When the band of the Hf-Cl stretch of Cl bonded to Hf (2 modes per cell) at the reacting site after the step O-HfCl3* + tBuOH → O-HfCl2(OtBu)* + HCl (earlier: HfCl4 binds at O-H and loses Cl as HCl) on α-cristobalite SiO₂(101) slab bearing 4.9 single silanols (≡Si-OH) per square nanometer of surface (supercell cross-section 1.6 nm²) is calculated with r2SCAN+rVV10 (remark: such values missed their lab check in r2SCAN+rVV10; the product may have lower forms; less sure, as it couples to atoms that were held), the harmonic vibrational frequency (intensity-weighted average) is 361 cm^-1 and the harmonic freq. (deuterated, H → D) is 343 cm^-1.
We ran PBEsol at r2SCAN's lattice on yttrium-site aluminum in bixbyite Y₂O₃ (charge 0, C2 symmetry, local vibrational mode: the only one found about its light atoms, mostly of atoms other than the defect's Al) (remark: its lab check passed, but had no case like this; may lie within the host's longitudinal optical band) and found that its ν_harm is 606 cm^-1.
We ran r2SCAN on a complex of hydrogen in an interstitial position and hydrogen in an interstitial position in hexagonal La₂O₃ (charge 0, C2h symmetry, local vibrational mode: the highest of 4, mainly a stretch of H-H) and found that its ν_harm is 4226 cm^-1 and its harmonic frequency with both H atoms of the defect replaced by D is 2990 cm^-1.
When the band of the bend of CH bonded to C and Si (the lower in wavenumber of 2 such; one mode per cell) at the reacting site after the step C2H2(g) → C2H2* (at the two atoms of one dimer (bare Si and bare Si)) on Si(001)-(2×1) surface terminated with hydrogen except at the reaction site (supercell cross-section 2.4 nm²) is calculated with rev-vdW-DF2 (remark: the product may have lower forms), the ν̃_harm is 676 cm^-1.
We ran r2SCAN+rVV10 on the band of the O-H stretch of hydrogen-bonded OH bonded to Ga and In (one mode per cell) at the reacting site before the step O-SiH2(NHtBu)* + H2O → O-SiH2(OH)* + tBuNH2 (earlier: SiH2(NHtBu)2 binds at O-H and loses NHtBu as tBuNH2) on a-InGaZnO₄ surface at a coverage of 6.9 OH/nm² (supercell cross-section 1.2 nm²) (remark: such values missed their lab check in r2SCAN+rVV10; one small patch, and a learned potential made the glass) and found that its ν̃_harm is 3205 cm^-1 and its harmonic freq. (deuterated, H → D) is 2339 cm^-1.
We ran rev-vdW-DF2 on the band of the antisymmetric Si-O stretch of O bonded to two Al and Si (mixed with the rock of CH3 bonded to Si; one mode per cell) at the reacting site after the step O-H* + O-SiMe2(NMe2)* → (O)2SiMe2* + HNMe2 (earlier: SiMe2(NMe2)2 binds at O-H and loses NMe2 as HNMe2) on hydroxylated α-Al2O3(0001), with 15.3 bridging OH per nm² (1.4 nm² cell) (remark: such values missed their lab check in r2SCAN+rVV10; the product may have lower forms) and found that its ν̃_harm is 863 cm^-1.
When a complex of gallium on the arsenic site and hydrogen in an interstitial position in zinc-blende GaAs (charge -1, Cs symmetry, local vibrational mode: the highest of 3, an asymmetric Ga-H-Ga stretch) is calculated with HSE06 at r2SCAN's lattice (remark: the cell may be too small; rough, as the stretch pulls hard on its neighbours), the harmonic vibrational frequency (64-site supercell, single k-point) is 1812 cm^-1.
When the band of the C-H stretch of CH2 bonded to two Mo and O (the higher in wavenumber of 2 such; one mode per cell) at the reacting site after the step OMe* → H2C=O* + H* (earlier: OMe is adsorbed alone) on pristine Mo(110) (supercell cross-section 1.1 nm²) is calculated with PBEsol (remark: such values missed their lab check in r2SCAN+rVV10; the product may have lower forms), the ν̃_harm is 2942 cm^-1.
When the band of the Mo-Cl stretch of Cl bonded to Mo (mixed with the Hf-O stretch of O bonded to Hf and Mo; Hf-O stretch of OH bonded to two Hf; 2 modes per cell) at the reacting site after the step O-H* + MoO2Cl2 → O-MoO2Cl* + HCl on (1̄11) facet of monoclinic HfO₂ hydroxylated to 2.3 terminal and 2.3 bridging OH sites per nm² (supercell cross-section 1.3 nm²) is calculated with r2SCAN+rVV10 (remark: such values missed their lab check in r2SCAN+rVV10; the product may have lower forms; less sure, as it couples to atoms that were held), the harmonic vibrational frequency (intensity-weighted average) is 418 cm^-1 and the harmonic freq. (deuterated, H → D) is 415 cm^-1.
We ran rev-vdW-DF2 on the band of the symmetric C-H stretch of CH3 bonded to N (3 modes per cell) at the reacting site after the step Ta(NMe2)5 → Ta(NMe2)4* + NMe2* on bare Ru(0001) (1.0 nm² cell) (remark: such values missed their lab check in r2SCAN+rVV10; the product may have lower forms) and found that its harmonic vibrational frequency (intensity-weighted average) is 2829 cm^-1.
When the band of the S-H stretch of weakly hydrogen-bonded SH bonded to three Zn (2 modes per cell) on cubic (zinc-blende) ZnS(110) with H₂S adsorbed two-thirds molecularly and one-third dissociatively as SH and H, at one molecule per surface Zn site (supercell cross-section 1.2 nm²) is calculated with PBEsol, the harmonic vibrational frequency (intensity-weighted average) is 2426 cm^-1.
When a complex of indium-site silicon and indium-site zinc in cubic In₂O₃ (charge 0, C1 symmetry, local vibrational mode: the highest of 4 found about its light atoms, mainly a stretch of O-Si) is calculated with r2SCAN (remark: its lab check passed, but had no case like this; the structure may be metastable in r2SCAN), the ν_harm is 813 cm^-1, the harmonic LVM frequency ω with ³⁰Si instead of ²⁸Si as the defect Si atom is 801 cm^-1 and the harmonic frequency ω with an O atom 1.66 Å away from the defect's Si labeled as ¹⁸O instead of ¹⁶O is 797 cm^-1.
We ran PBEsol on the band of the rock of NH2 bonded to Si (the 2nd highest in wavenumber of 3 such; one mode per cell) at the reacting site before the step N-H* + N-Hf(NH2)3* → (N)2Hf(NH2)2* + NH3 (earlier: HfCl4 binds at N-H and loses Cl as HCl, then NH3 replaces the grafted group's Cl with NH2, releasing HCl (three times)) on β-Si₃N₄(0001) functionalized with NH₂ at 6.0/nm² and NH at 6.0/nm² (supercell cross-section 1.5 nm²) (remark: such values missed their lab check in r2SCAN+rVV10) and found that its ν̃_harm is 946 cm^-1.
When a complex of sulfur-site chlorine and hydrogen in an interstitial position in 2H-MoS₂ (2H polytype, at the measured lattice, charge -1, Cs symmetry, local vibrational mode: the 2nd highest of 4) is calculated with PBEsol, the harmonic vibrational frequency (72-site supercell, single k-point) is 1176 cm^-1.
We ran r2SCAN+rVV10 on a loss peak (mostly the O-H stretch of hydrogen-bonded OH bonded to two Zr) in the infrared difference spectrum (after less before, reacting groups only, field normal to the surface, 20 cm-1 line width) of the step O-H* + O-HfCl3* → (O)2HfCl2* + HCl (earlier: HfCl4 binds at O-H and loses Cl as HCl) on hydroxylated (1̄11) surface of monoclinic ZrO₂ with 4.5 bridging OH groups per nm² (supercell cross-section 1.3 nm²) (remark: such values missed their lab check in r2SCAN+rVV10; the product may have lower forms) and found that its ν̃_harm is 3635 cm^-1.
We ran r2SCAN+rVV10 on the band of the O-H stretch of weakly hydrogen-bonded OH bonded to Ga (the lower in wavenumber of 2 such; 5 modes per cell) on GaN(0001) with three OH and one H₂O per four surface Ga atoms (one adsorbate on each) (supercell cross-section 1.0 nm²) (remark: the slab has an unscreened polarization field) and found that its harmonic vibrational frequency (intensity-weighted average) is 3668 cm^-1 and its harmonic freq. (deuterated, H → D) is 2670 cm^-1.
When the band of the N-C stretch of CH2 bonded to C and N (mixed with the N-C stretch of CH3 bonded to N; the lower in wavenumber of 2 such; one mode per cell) at the reacting site after the step Ge-H* + Hf(NEtMe)4 → Ge-Hf(NEtMe)3* + HNEtMe on hydrogen-terminated germanium (100)-(2×1) with one hydrogen atom at each end of every dimer (supercell cross-section 1.3 nm²) is calculated with PBEsol (remark: the product may have lower forms), the ν̃_harm is 1166 cm^-1.
We ran HSE06 at r2SCAN's lattice on B on Al's site next to Mg on Al's site in wurtzite AlN [P63mc] (charge 0, Cs symmetry, local vibrational mode: the 3rd highest of 3, mostly of atoms other than the defect's B, in a phonon gap) (remark: its lab check passed, but had no case like this) and found that its ν_harm is 604 cm^-1.
We ran r2SCAN on a complex of gallium-site cadmium and phosphorus-site nitrogen in 3C-GaP (charge -1, C3v symmetry, local vibrational mode: the highest of 2, 2-fold degenerate) and found that its ν_harm is 545 cm^-1, its harmonic vibrational frequency (64-site supercell, single k-point) is 549 cm^-1 and its harmonic wavenumber after ¹⁴N → ¹⁵N isotopic substitution at the defect N atom is 528 cm^-1.
We ran PBEsol on the band of the N-Si stretch of Si bonded to three C and N (mixed with the Ti-N stretch of N bonded to Si and five Ti; motion of the slab's own bonds; one mode per cell) at the reacting site after the step SiMe3Cl → SiMe3* + Cl* on bare TiN(100) (supercell cross-section 1.2 nm²) (remark: such values missed their lab check in r2SCAN+rVV10; the product may have lower forms) and found that its ν̃_harm is 733 cm^-1.
We ran HSE06 at r2SCAN's lattice on a complex of oxygen-site nitrogen and lanthanum-site strontium in rhombohedral AlLaO₃ (charge +2, C1 symmetry, local vibrational mode: the 3rd highest of 3 found about its light atoms) (remark: its lab check passed, but had no case like this; may lie within the host's longitudinal optical band) and found that its ν_harm is 811 cm^-1.
When the band of the skeletal bend at CH bonded to two C and Ir (mixed with the skeletal bend at Ir bonded to two C and 9 Ir; bend of CH bonded to two C and Ir; the highest in wavenumber of 3 such; 2 modes per cell) at the reacting site before the step C5H5* + H* → CpH (earlier: CpH dissociates at a bond to H) on bare Ir(111) (1.0 nm² cell) is calculated with r2SCAN+rVV10 (remark: such values missed their lab check in r2SCAN+rVV10), the harmonic vibrational frequency (intensity-weighted average) is 778 cm^-1.
We ran rev-vdW-DF2 on the band of the antisymmetric Mo-Cl stretch of Cl bonded to Al and Mo (mixed with the antisymmetric Al-Mo stretch of Mo bonded to four Al and four Cl; Al-Cl stretch of Cl bonded to Al and Mo; one mode per cell) at the reacting site after the step MoCl5 → MoCl4* + Cl* on pristine Al(111) (supercell cross-section 1.1 nm²) (remark: such values missed their lab check in r2SCAN+rVV10; the product may have lower forms) and found that its ν̃_harm is 315 cm^-1.
We ran r2SCAN+rVV10 on the band of the bend of CH bonded to two C and Rh (mixed with the in-plane vibration of H bonded to three Rh; the 6th highest in wavenumber of 6 such; 5 modes per cell) at the reacting site before the step C5H5* + H* → CpH (earlier: CpH dissociates at a bond to H) on bare Rh(111) (1.0 nm² cell) (remark: such values missed their lab check in r2SCAN+rVV10) and found that its harmonic vibrational frequency (intensity-weighted average) is 793 cm^-1 and its harmonic freq. (deuterated, H → D) is 584 cm^-1.
When a complex of indium-site magnesium and indium-site silicon in zinc-blende InP (charge 0, Cs symmetry, local vibrational mode: the 9th highest of 12 found about its light atoms, in a phonon gap) is calculated with r2SCAN (remark: its lab check passed, but had no case like this; further local modes may be missing), the ν_harm is 212 cm^-1, the harmonic LVM frequency ω with ³⁰Si instead of ²⁸Si as the defect Si atom is 210 cm^-1 and the ω_harm (²⁶Mg substituted for ²⁴Mg at the defect Mg) is 211 cm^-1.
When a complex of selenium-site oxygen and selenium-site phosphorus in 2H-WSe₂ (2H polytype, at the measured lattice, charge 0, C1 symmetry, local vibrational mode: the highest of 7) is calculated with HSE06, the ν_harm is 533 cm^-1.